First-principles data

crystal & case & theory & remark & result \\
\hline
V_O near the a-HfO₂/1L-MoS₂ interface & 4.2 Å into the amorphous HfO2 from interface 1, at a site bonded to 3 Hf & TASK & one site in one model; shallow levels aren't counted; a lower structure may be missing & energetically favoured defect charge q throughout the energy gap of single-layer MoS₂ 2 e \\
SiHF₃ on the Si-terminated (110) surface of Mo₅Si₃ & - & detailed balance with unit sticking on rev-vdW-DF2 & this method missed its lab check on binding energies; some starts fell apart, so it may be short-lived & log10 of the desorption rate constant in s⁻¹ at 200 °C 13.1; log10 of the desorption rate constant in s⁻¹ at 300 °C 13.4; log10 of the desorption rate constant in s⁻¹ at 400 °C 13.5 \\
PH3 adsorbed on GaN(0001), with NH2 on three in four of the top Ga atoms and NH3 on the rest & coverage 0.95 per nm², intact & rev-vdW-DF2//r²SCAN+rVV10 & not checked against measurements; the slab has an unscreened polarization field & E_ads (negative for stable adsorption) -0.20 eV \\
AlBrCl2 adsorbed on Al-terminated Al3Ta(110) & - & r²SCAN+rVV10//rev-vdW-DF2 & the same calculation in rev-vdW-DF2 missed its lab check & adsorption energy (negative values indicate binding) -2.48 eV; E_f (vs. Al(s), HBr(g), HCl(g), H₂(g)) -5.61 eV \\